With PET-OMat-S (machine-learned potential), we obtain for Pt3Cu7 (Cm, monoclinic) a lowest optical phonon at the zone centre (negative if imaginary) of 52.81 cm⁻¹.

With PET-OMat-S+D3(BJ) (machine-learned potential), we obtain for LiTaI6 (C2/m, monoclinic) a lowest optical phonon at the zone centre (negative if imaginary) of 32.69 cm⁻¹.

With PET-OMat-S (machine-learned potential), we obtain for Ta3Si5C8 (P3m1, trigonal) a lowest optical phonon at the zone centre (negative if imaginary) of 42.85 cm⁻¹.

Calculations on Ru3RhAl4 (Cmmm, orthorhombic) with PET-OMat-S (machine-learned potential) yield a lowest optical phonon at the zone centre (negative if imaginary) of 131.3 cm⁻¹.

With SevenNet-0 (machine-learned potential), we obtain for La5LuAs6 (C2/m, monoclinic) a lowest optical phonon at the zone centre (negative if imaginary) of 61.48 cm⁻¹.

With HSE06, we obtain for Sr2PtGe (R3m, rhombohedral) a lowest optical phonon at the zone centre (negative if imaginary) of 80.77 cm⁻¹.

Calculations on a two-dimensional crystal of indium monoselenide (InSe) with SevenNet-l3i5 (machine-learned potential) yield a lowest optical phonon at the zone centre (negative if imaginary) of 30.69 cm⁻¹.

With r²SCAN+rVV10, we obtain for Sb2Se2S (R3m) a lowest optical phonon at the zone centre (negative if imaginary) of 49.55 cm⁻¹.

Calculations on Ni3GaVSe8 (R3m, rhombohedral) with PET-OMat-S (machine-learned potential) yield a lowest optical phonon at the zone centre (negative if imaginary) of 72.00 cm⁻¹.

With PET-OMAD-S (machine-learned potential), we obtain for YRuZn4 (F-43m, cubic) a lowest optical phonon at the zone centre (negative if imaginary) of 91.45 cm⁻¹.

Calculations on PbSr2RhO5 (Immm) with PET-MAD-S 1.6 (machine-learned potential) yield a lowest optical phonon at the zone centre (negative if imaginary) of -139.7 cm⁻¹.

With SevenNet-l3i5 (machine-learned potential), we obtain for Hf4Zn2Sn5 (P2/m, monoclinic) a lowest optical phonon at the zone centre (negative if imaginary) of 24.07 cm⁻¹.